{"compound": "amorphous GaZnO_x (Ga/Zn = 1/2)", "system": "Zn atom (bonded to 4 O; 3.78 Å from the defect) at an O vacancy holding one H (charge -1; as H on metal; the missing O was bonded to 1 Ga and 2 Zn; nearest metals Zn at 1.5 Å, Ga at 1.6 Å, Zn at 1.9 Å, Ga at 3.2 Å and Zn at 3.2 Å)", "method": "r²SCAN", "remark": "such values missed their lab check; a learned potential made the glass; metals trap two of the electrons, and in HSE06 such forms are almost never as stable as charge +1", "quadrupole coupling C_Q of ⁶⁷Zn [MHz]": 19.6, "field-gradient asymmetry η": 0.43}
{"compound": "amorphous GaZnO_x (Ga/Zn = 1/5)", "system": "Zn atom (bonded to 4 O at 1.92 to 2.08 Å), quenched structure 7, no defects", "method": "HSE06 on r²SCAN geometries", "remark": "such values missed their lab check; a learned potential made the glass", "quadrupole coupling C_Q of ⁶⁷Zn [MHz]": -23.1}
{"compound": "amorphous InZnO_x (In/Zn = 1/5)", "system": "Zn atom (bonded to 5 O; to 4 O without the defect; 2.96 Å from the defect) at an O vacancy with one H 4.0 Å away (charge -1; as H on metal; the missing O was bonded to 4 Zn; the metals nearest to the vacant site are In at 1.9 Å, Zn at 2.0 Å, Zn at 2.0 Å, Zn at 2.0 Å and In at 3.2 Å)", "method": "LAK on r²SCAN geometries", "remark": "such values missed their lab check; a learned potential made the glass; it may ionize in a larger cell; metals trap two of the electrons, and in HSE06 such forms are almost never as stable as charge +1", "quadrupole coupling C_Q of ⁶⁷Zn [MHz]": -16.1}
{"compound": "amorphous Ga-Zn oxide (Ga:Zn = 5:1)", "system": "Zn atom (bonded to 5 O; 3.65 Å from the defect) at an O vacancy with one H 2.1 Å away (charge -1; as H on metal; the missing O was bonded to 3 Ga; the metals nearest to the vacant site are Ga at 1.5 Å, Ga at 1.7 Å, Ga at 2.5 Å, Ga at 3.5 Å and Zn at 3.5 Å)", "method": "HSE06 on r²SCAN geometries", "remark": "such values missed their lab check; a learned potential made the glass; metals trap two of the electrons; the sign means little, as η is near 1", "quadrupole coupling C_Q of ⁶⁷Zn [MHz]": -21.8}
{"compound": "non-crystalline In–Ga–Zn oxide with [In]:[Ga]:[Zn] = 1:3:6", "system": "Zn atom (bonded to 4 O; 2.51 Å from the defect) at an O vacancy (charge +2; the missing O was bonded to 1 Ga and 3 Zn; nearest metals Zn at 2.2 Å, Ga at 2.3 Å, Zn at 2.5 Å, Zn at 2.6 Å and Ga at 3.1 Å)", "method": "LAK on r²SCAN geometries", "remark": "such values missed their lab check; a learned potential made the glass; includes a lasting rearrangement of the glass; the sign means little, as η is near 1", "quadrupole coupling C_Q of ⁶⁷Zn [MHz]": -23.6}
{"compound": "amorphous Ga-Zn oxide (Ga:Zn = 1:1)", "system": "Zn atom (bonded to 3 O and 1 H; to 4 O without the defect; 1.84 Å from the defect) at an O vacancy holding one H (charge +1; as H on metal; the missing O was bonded to 2 Ga and 1 Zn; nearest metals Ga at 1.8 Å, Zn at 2.0 Å, Ga at 3.1 Å, Ga at 3.5 Å and Zn at 3.6 Å)", "method": "r²SCAN", "remark": "such values missed their lab check; a learned potential made the glass", "quadrupole coupling C_Q of ⁶⁷Zn [MHz]": 22.6, "field-gradient asymmetry η": 0.48}
{"compound": "non-crystalline In–Ga–Zn oxide with [In]:[Ga]:[Zn] = 5:1:6", "system": "Zn atom (bonded to 4 O; 3.28 Å from the defect) at an O vacancy holding one H (charge -1; as H on metal; the missing O was bonded to 4 Zn; nearest metals Zn at 1.8 Å, Zn at 1.9 Å, Zn at 2.1 Å, Zn at 2.1 Å and Ga at 3.5 Å)", "method": "HSE06 on r²SCAN geometries", "remark": "such values missed their lab check; a learned potential made the glass; it may ionize in a larger cell; metals trap two of the electrons, and in HSE06 such forms are almost never as stable as charge +1", "quadrupole coupling C_Q of ⁶⁷Zn [MHz]": 21.3}
{"compound": "non-crystalline In–Ga–Zn oxide with [In]:[Ga]:[Zn] = 3:2:1", "system": "Zn atom (bonded to 5 O; 3.56 Å from the defect) at interstitial H (charge +1; as a hydroxyl; nearest metals Ga at 2.5 Å, In at 2.6 Å, In at 2.8 Å, In at 3.1 Å and In at 3.3 Å)", "method": "HSE06 on r²SCAN geometries", "remark": "such values missed their lab check; a learned potential made the glass", "quadrupole coupling C_Q of ⁶⁷Zn [MHz]": -7.1}